{"formula": "Ru(0001) with hcp-site O at one-quarter-monolayer coverage in a (2×2) arrangement", "case": "band of the antisymmetric C-H stretch of CH3 bonded to N (the higher in wavenumber of 2 such; 9 modes per cell) at the reacting site after the step Ti(NMe2)4 → Ti(NMe2)3* + NMe2*, 1.0 nm² cell", "xc": "PBEsol", "remark": "such values missed their lab check in r2SCAN+rVV10; the product may have lower forms", "harmonic vibrational frequency (intensity-weighted average) [1/cm]": 2943}
{"formula": "OH-terminated α-cristobalite SiO2(101) with 4.9 single Si-OH groups per nm²", "case": "band of the antisymmetric Si-C stretch of CH3 bonded to Si (mixed with the rock of CH3 bonded to Si; one mode per cell) at the reacting site before the step O-SiMe3* + GaMe3 → O-GaMe2* + SiMe4 (earlier: SiMe3(NMe2) binds at O-H and loses NMe2 as HNMe2), 1.6 nm² cell", "xc": "rev-vdW-DF2", "remark": "such values missed their lab check in r2SCAN+rVV10; less sure, as it couples to atoms that were held", "harmonic normal-mode frequency [1/cm]": 678}
{"formula": "β-Si3N4(0001) surface terminated with 6.0 NH2 and 6.0 NH per nm²", "case": "band of the scissor of CH2 bonded to C and Si (one mode per cell) at the reacting site after the step N-H* + Si(nPr)(OMe)3 → N-Si(nPr)(OMe)2* + MeOH, 1.5 nm² cell", "xc": "rev-vdW-DF2", "remark": "such values missed their lab check in r2SCAN+rVV10; the product may have lower forms", "harmonic normal-mode frequency [1/cm]": 1397}
{"formula": "amine-functionalized monoclinic HfO2(001) (3.8 bridging NH2 per nm², 3.8 bridging OH per nm²)", "case": "band of the Mo-Cl stretch of Cl bonded to Mo (mixed with the skeletal bend at Hf bonded to N and six O; one mode per cell) at the reacting site after the step N-H* + MoO2Cl2 → N-MoO2Cl* + HCl, 1.1 nm² cell", "xc": "rev-vdW-DF2", "remark": "such values missed their lab check in r2SCAN+rVV10; the product may have lower forms; less sure, as it couples to atoms that were held", "harmonic normal-mode frequency [1/cm]": 321}
{"formula": "bare Mo(110)", "case": "band of the C-H stretch of CH bonded to two C and Mo (one mode per cell) at the reacting site after the step RuCp2 → Ru(C5H5)* + C5H5*, 1.1 nm² cell", "xc": "PBEsol", "remark": "such values missed their lab check in r2SCAN+rVV10; the product may have lower forms", "harmonic normal-mode frequency [1/cm]": 3117}
{"formula": "4H-SiC(0001), with one H on each top Si atom", "case": "loss peak (mostly the Si-H stretch of SiH bonded to three C) in the infrared difference spectrum (after less before, reacting groups only, field normal to the surface, 20 cm-1 line width) of the step Si-H* + Hf(NMe2)4 → Si-Hf(NMe2)3* + HNMe2, 1.0 nm² cell", "xc": "r2SCAN+rVV10", "remark": "the product may have lower forms", "harmonic normal-mode frequency [1/cm]": 2186}
{"formula": "Ge(100)-(2×1), with one H on each dimer atom", "case": "band of the C-H stretch of CH3 bonded to N (the higher in wavenumber of 2 such; one mode per cell) at the reacting site after the step Ge-H* + Hf(NEtMe)4 → Ge-NEtMe* + HfH(NEtMe)3, 1.3 nm² cell", "xc": "r2SCAN+rVV10", "remark": "the product may have lower forms", "harmonic normal-mode frequency [1/cm]": 3031, "Morse-corrected vibrational frequency [1/cm]": 2893, "harmonic wavenumber ν̃ of the deuterated analogue (D instead of H) [1/cm]": 2233}
{"formula": "bare tungsten (110) substrate", "case": "band of the C-C stretch of CH bonded to two C and W (mixed with the bend of CH bonded to two C and three W; the lower in wavenumber of 2 such; 2 modes per cell) at the reacting site after the step RuCp2 → Ru(C5H5)* + C5H5*, 1.1 nm² cell", "xc": "r2SCAN+rVV10", "remark": "such values missed their lab check in r2SCAN+rVV10; the product may have lower forms", "harmonic vibrational frequency (intensity-weighted average) [1/cm]": 955, "harmonic wavenumber ν̃ of the deuterated analogue (D instead of H) [1/cm]": 907}
{"formula": "Ga1 N1", "case": "(Mn_Ga–Si_Ga) defect complex, charge 0, Cs symmetry, local vibrational mode: the highest of 8, mainly a stretch of N-Si", "xc": "RPBE at r2SCAN's lattice", "mode frequency (harmonic) [1/cm]": 822}
{"formula": "quartz-type GeO2", "case": "(F_O–H_i) defect complex, charge 0, C1 symmetry, local vibrational mode: the 3rd highest of 3, a bend or wag of H across its bond to Ge, in a phonon gap", "xc": "RPBE at r2SCAN's lattice", "remark": "its lab check passed, but had no case like this; may lie within the host's longitudinal optical band", "mode frequency (harmonic) [1/cm]": 616}
{"formula": "clean 2×1-reconstructed Si(001) surface", "case": "band of the wag of GeH2 bonded to Ge (mixed with the wag of H bonded to Ge and Si; the higher in wavenumber of 2 such; one mode per cell) at the reacting site after the step Ge2H6(g) → Ge2H5* + H* (at the two atoms of one dimer (bare Ge and bare Ge)), 2.4 nm² cell", "xc": "rev-vdW-DF2", "remark": "the product may have lower forms", "harmonic normal-mode frequency [1/cm]": 712}
{"formula": "Te1 Zn1", "case": "(V_Te–H_i) defect complex, charge +1, C2v symmetry, further mode above the host's phonon bands: the only one, largest on a Zn with 3 Te as neighbours", "xc": "r2SCAN", "mode frequency (harmonic) [1/cm]": 219}
{"formula": "bare anatase TiO2(101)", "case": "band of the Mo-O stretch of O bonded to Mo and two Ti (mixed with the symmetric Mo-O stretch of O bonded to Mo and Ti; one mode per cell) at the reacting site after the step MoO2Cl* → MoO2* + Cl* (earlier: MoO2Cl2 dissociates at its bond to Cl), 1.2 nm² cell", "xc": "rev-vdW-DF2", "remark": "such values missed their lab check in r2SCAN+rVV10; the product may have lower forms; less sure, as it couples to atoms that were held", "harmonic normal-mode frequency [1/cm]": 692}
{"formula": "bare AlN(10-10)", "case": "band of the C-H stretch of CH3 bonded to N (the 2nd highest in wavenumber of 6 such; 2 modes per cell) at the reacting site after the step Hf(NMe2)4 → Hf(NMe2)3* + NMe2*, 0.9 nm² cell", "xc": "PBEsol", "remark": "the product may have lower forms", "harmonic vibrational frequency (intensity-weighted average) [1/cm]": 3035}
{"formula": "amorphous InGaZnO4 with a surface OH density of 6.9 nm⁻²", "case": "band of the bend of OH bonded to two Zn (mixed with the bend of OH bonded to Ga and In; the lower in wavenumber of 2 such; one mode per cell) at the reacting site after the step O-SiH3* + H2O → O-SiH2(OH)* + H2 (earlier: SiH3(NiPr2) binds at O-H and loses NiPr2 as HNiPr2), 1.2 nm² cell", "xc": "rev-vdW-DF2", "remark": "such values missed their lab check in r2SCAN+rVV10; one small patch, and a learned potential made the glass; the product may have lower forms", "harmonic normal-mode frequency [1/cm]": 679}
{"formula": "sphalerite (ZnS)", "case": "P_S, charge +3, C1 symmetry, local vibrational mode: the highest of 4 found about its light atoms, mainly a stretch of S-P", "xc": "PBEsol at r2SCAN's lattice", "remark": "the defect has a further local mode, which wasn't calculated; the cell may be too small", "ω_harm (64-site cell, 1 k-point) [1/cm]": 430}